Computed values

Task: estimate the r²SCAN result for a suspended (001)-oriented film, 0.57 nm in thickness, of TaP (tantalum monophosphide) [No. 109] (4 atomic layers thick, inequivalent surfaces, Ta-terminated top covered by an ordered hydrogen overlayer at 9 atoms nm⁻², T = 300 K, current ∥ the less conductive in-plane ⟨100⟩ axis) (remark: not checked against measurements; the relaxation wasn't fully converged; magnetic here, unlike the bulk, perhaps spuriously; functionals differ widely on its moments).
Answer: G_ball/W 2.43 G₀/nm, ballistic conductance per unit area 0.330 ×10¹⁵ S/m², (G_bal/A)/(G_bal/A)_bulk 6.47, σ/σ_bulk (same constant τ) 4.28, majority-spin fraction of the ballistic conductance 42 % and fraction of the adsorbate-free film's ballistic conductance along the same lattice direction 0.844

Q: What does PBEsol on rescaled r2SCAN geometries give for a suspended (101)-oriented film, 1.88 nm in thickness, of Al3Hf [No. 139] (D022, 21 layers thick, both faces Al-terminated, termination plane 0.90 Å over the next Al layer, T = 300 K, conduction along [1-1-1]) (remark: not checked against measurements; partly reconstructed from the ideal cut)?
A: The ballistic conductance per unit width for a Fermi level shift of -0.2 eV is 10.7 G₀/nm, the ballistic conductance per unit width for a Fermi level shift of -0.1 eV is 10.1 G₀/nm, the ballistic conductance per unit width for a Fermi level shift of +0.1 eV is 8.24 G₀/nm and the ballistic conductance per unit width for a Fermi level shift of +0.2 eV is 7.55 G₀/nm.

Q: What does r²SCAN give for a suspended (111)-oriented film, 1.09 nm in thickness, of Nb3Al (triniobium aluminide) [No. 223] (15 atomic layers thick, Al-terminated top and bottom, current in the [10-1] direction at 300 K) (remark: not checked against measurements)?
A: The ballistic conductance per unit width for a Fermi level shift of -0.2 eV is 3.90 G₀/nm, the ballistic conductance per unit width for a Fermi level shift of -0.1 eV is 3.38 G₀/nm, the ballistic conductance per unit width for a Fermi level shift of +0.1 eV is 3.05 G₀/nm and the ballistic conductance per unit width for a Fermi level shift of +0.2 eV is 2.76 G₀/nm.

Task: estimate the PBEsol + non-self-consistent spin-orbit coupling on rescaled r2SCAN geometries result for a suspended (10-10)-oriented film, 0.44 nm in thickness, of Al3Pt2 [No. 164] (4 atomic layers thick, Al-terminated top and bottom, current in the [1-210] direction at 300 K) (remark: not checked against measurements; very sensitive to the Fermi level).
Answer: ballistic conductance per unit width for a Fermi level shift of -0.2 eV 1.55 G₀/nm, ballistic conductance per unit width for a Fermi level shift of -0.1 eV 1.02 G₀/nm, ballistic conductance per unit width for a Fermi level shift of +0.1 eV 4.07 G₀/nm and ballistic conductance per unit width for a Fermi level shift of +0.2 eV 4.16 G₀/nm

Q: What does PBEsol + non-self-consistent spin-orbit coupling on rescaled r2SCAN geometries give for a free-standing 0.55 nm thick (001) film of HfSi2 [Cmcm] (3 atomic layers, 300 K, current along [100]) (remark: not checked against measurements)?
A: The ballistic conductance per unit width for a Fermi level shift of -0.2 eV is 4.70 G₀/nm, the ballistic conductance per unit width for a Fermi level shift of -0.1 eV is 5.02 G₀/nm, the ballistic conductance per unit width for a Fermi level shift of +0.1 eV is 4.97 G₀/nm and the ballistic conductance per unit width for a Fermi level shift of +0.2 eV is 5.07 G₀/nm.